Q: What does r²SCAN+rVV10 give for MnOCl (#11)?
A: The ρ_calc is 3.59 g cm⁻³, the ΔE vs. competing phases is 55 meV/atom and the cohesive energy (E_coh) is 4.36 eV per atom.

Experimentally, GaSbO4 (tetragonal, P42/mnm) has a density of 6.57 g/cm³ (powder, from lattice parameters, X-ray density).
Q: What does optB86b-vdW give for GaSbO4 (P-421m)?
A: The ρ_calc is 6.39 g cm⁻³ and the ΔE vs. competing phases is -92 meV/atom.

Measurements on LaOBr (P4/nmm) find a density of 6.11 g/cm³ (PbFCl type, X-ray density from lattice constants, X-ray diffraction).
Task: estimate the r²SCAN result for LaOBr (P4/nmm).
Answer: ρ_calc 5.95 g cm⁻³, ΔE vs. competing phases -161 meV/atom and cohesive energy (E_coh) 5.99 eV per atom

In experiments on K2Se (Fm-3m), the density is 2.29 g/cm³ and the cohesive energy is 2.7 eV per atom (heats of formation).
Q: What does r²SCAN+rVV10 give for antifluorite K2Se?
A: The ρ_calc is 2.35 g cm⁻³, the ΔE vs. competing phases is -174 meV/atom and the cohesive energy (E_coh) is 2.81 eV per atom.

When InOCl (Pmmn) is measured, the density is 4.64 g/cm³.
Task: estimate the r²SCAN+rVV10 result for InOCl (#129).
Answer: ρ_calc 5.95 g cm⁻³, ΔE vs. competing phases 173 meV/atom and cohesive energy (E_coh) 3.81 eV per atom

Q: What does r²SCAN+U give for BiCoO3 (P21/m)?
A: The ρ_calc is 8.46 g cm⁻³ and the ΔE vs. competing phases is 21 meV/atom.

Q: What does r²SCAN+rVV10 give for CsPt4P3 (#123)?
A: The ρ_calc is 10.38 g cm⁻³, the ΔE vs. competing phases is 143 meV/atom, the cohesive energy (E_coh) is 4.96 eV per atom and the electronic density of states at the Fermi level N(E_F) is 0.59 per eV per atom.

Q: What does r²SCAN give for Cs3WO4F (I4/mcm)?
A: The ρ_calc is 5.25 g cm⁻³, the ΔE vs. competing phases is -9 meV/atom and the cohesive energy (E_coh) is 4.97 eV per atom.

Task: estimate the r²SCAN result for Pt2Mo-type MoNi2 (Immm).
Answer: ρ_calc 9.83 g cm⁻³, ΔE vs. competing phases 6 meV/atom, cohesive energy (E_coh) 5.02 eV per atom and electronic density of states at the Fermi level N(E_F) 0.69 per eV per atom

Q: What does r²SCAN give for Si2O(BO3)2 (P-3)?
A: The ρ_calc is 2.28 g cm⁻³, the ΔE vs. competing phases is 34 meV/atom and the cohesive energy (E_coh) is 6.55 eV per atom.

Task: estimate the GGA-PBE result for SrPtCd (Pnma).
Answer: ρ_calc 8.79 g cm⁻³, ΔE vs. competing phases -25 meV/atom, cohesive energy (E_coh) 3.31 eV per atom and electronic density of states at the Fermi level N(E_F) 0.35 per eV per atom

Q: What does GGA-PBE give for Hg4AuTe5 (#44) (spin-unpolarized)?
A: The ρ_calc is 7.69 g cm⁻³, the cohesive energy (E_coh) is 1.71 eV per atom and the electronic density of states at the Fermi level N(E_F) is 0.34 per eV per atom.

Task: estimate the r²SCAN result for NaMgAlF6 (#188).
Answer: ρ_calc 2.87 g cm⁻³, ΔE vs. competing phases 18 meV/atom and cohesive energy (E_coh) 4.97 eV per atom

When ScN (cubic, Fm-3m) is measured, the density is 4.21 g/cm³ (theoretical density). When ScN (rock-salt, Fm-3m) is measured, the cohesive energy is 6.7 eV per atom.
Q: What does r²SCAN give for zincblende ScN?
A: The ρ_calc is 3.39 g cm⁻³ and the cohesive energy (E_coh) is 6.24 eV per atom.

Q: What does r²SCAN give for ScSF (#129)?
A: The ρ_calc is 3.87 g cm⁻³, the ΔE vs. competing phases is 105 meV/atom and the cohesive energy (E_coh) is 5.63 eV per atom.

Q: What does r²SCAN+rVV10 give for GeTa2Se2 (#160)?
A: The ρ_calc is 9.99 g cm⁻³, the ΔE vs. competing phases is 95 meV/atom, the cohesive energy (E_coh) is 5.83 eV per atom and the electronic density of states at the Fermi level N(E_F) is 0.47 per eV per atom.

Task: estimate the r²SCAN+rVV10 result for RbNa3Th2P4 (P-3m1).
Answer: ρ_calc 4.38 g cm⁻³, ΔE vs. competing phases 59 meV/atom and cohesive energy (E_coh) 4.06 eV per atom

Task: estimate the r²SCAN result for Sr4PtO6 (#167).
Answer: ρ_calc 6.52 g cm⁻³, ΔE vs. competing phases -83 meV/atom and cohesive energy (E_coh) 5.21 eV per atom

Q: What does r²SCAN give for La2Pt8B8H (#2) (spin-unpolarized)?
A: The ρ_calc is 12.66 g cm⁻³, the cohesive energy (E_coh) is 6.01 eV per atom and the electronic density of states at the Fermi level N(E_F) is 0.286 per eV per atom.

Task: estimate the r²SCAN+rVV10 result for delafossite AgInO2 (#166).
Answer: ρ_calc 7.25 g cm⁻³, ΔE vs. competing phases -21 meV/atom and cohesive energy (E_coh) 4.15 eV per atom

Q: What does r²SCAN give for Li2CaMgF6 (#142)?
A: The ρ_calc is 2.82 g cm⁻³ and the cohesive energy (E_coh) is 4.86 eV per atom.

As measured, Be(OH)2 (P212121) has a density of 1.92 g/cm³ (behoite (β), natural mineral) and a cohesive energy of 517.98 kcal/mol, or 4.4924 eV per atom (single crystal, atomization enthalpy at 298.15 K).
Q: What does r²SCAN+rVV10 give for behoite (Be(OH)2)?
A: The ρ_calc is 1.97 g cm⁻³, the ΔE vs. competing phases is -3 meV/atom and the cohesive energy (E_coh) is 4.70 eV per atom.

Q: What does r²SCAN+rVV10 give for TlAsS3 (#71)?
A: The ρ_calc is 4.92 g cm⁻³, the ΔE vs. competing phases is 72 meV/atom and the cohesive energy (E_coh) is 3.12 eV per atom.

Q: What does r²SCAN give for Nb2MoB6 (#191)?
A: The ρ_calc is 7.04 g cm⁻³, the cohesive energy (E_coh) is 6.76 eV per atom and the electronic density of states at the Fermi level N(E_F) is 0.324 per eV per atom.

Task: estimate the r²SCAN result for LaIrAgSn2 (#129).
Answer: ρ_calc 9.65 g cm⁻³, ΔE vs. competing phases 0 meV/atom, cohesive energy (E_coh) 4.71 eV per atom and electronic density of states at the Fermi level N(E_F) 0.49 per eV per atom

Task: estimate the optB86b-vdW result for ZrTeSe (P3m1).
Answer: ρ_calc 5.98 g cm⁻³, ΔE vs. competing phases 2 meV/atom and electronic density of states at the Fermi level N(E_F) 0.23 per eV per atom

When SrCo2Al9 (P6/mmm) is measured, the density is 3.49 g/cm³ (single crystal, measured density).
Q: What does r²SCAN give for SrCo2Al9 (P6/mmm)?
A: The ρ_calc is 3.58 g cm⁻³, the ΔE vs. competing phases is -53 meV/atom, the cohesive energy (E_coh) is 4.03 eV per atom and the electronic density of states at the Fermi level N(E_F) is 0.13 per eV per atom.

Task: estimate the r²SCAN result for ThUPt4 (#129).
Answer: ρ_calc 16.98 g cm⁻³, ΔE vs. competing phases 5 meV/atom, cohesive energy (E_coh) 6.83 eV per atom and electronic density of states at the Fermi level N(E_F) 0.37 per eV per atom

Q: What does r²SCAN give for AgS2 (Pnnm)?
A: The ρ_calc is 4.72 g cm⁻³, the ΔE vs. competing phases is -16 meV/atom, the cohesive energy (E_coh) is 3.00 eV per atom and the electronic density of states at the Fermi level N(E_F) is 0.42 per eV per atom.

Task: estimate the r²SCAN result for HfCu2Si2 (#71).
Answer: ρ_calc 8.55 g cm⁻³, cohesive energy (E_coh) 4.97 eV per atom and electronic density of states at the Fermi level N(E_F) 0.236 per eV per atom

Q: What does r²SCAN+rVV10 give for Ba2La3Ac3In8 (Pm-3m)?
A: The ρ_calc is 7.11 g cm⁻³, the cohesive energy (E_coh) is 3.66 eV per atom and the electronic density of states at the Fermi level N(E_F) is 0.791 per eV per atom.

Q: What does r²SCAN+rVV10 give for Tl2CuIrCl6 (#146)?
A: The ρ_calc is 6.12 g cm⁻³, the ΔE vs. competing phases is 21 meV/atom and the cohesive energy (E_coh) is 3.36 eV per atom.